DFT results

Calculations on In3BiSe in P21/m with HISS+SOC yield a calculated bandgap energy of 0.00 eV.